DFT results

compound; case; functional; remark; isotropic component of the ¹⁷⁷Hf hyperfine tensor [MHz]; ¹⁷⁷Hf dipolar HFC A_dip (A∥ = A_iso + 2A_dip) [MHz]
baddeleyite-type HfO2; Ta(Hf)-Zr(Hf) pair, charge -1, spin 1, about C1 symmetry, nucleus: Hf with 7 O at 2.04 to 2.26 Å, 3.4 Å from the atom with the most spin; DD-PBE0 on HSE06 geometries; "hardly checked against measurements for such a metal; the isotropic part lacks core polarization"; 6.56; -0.13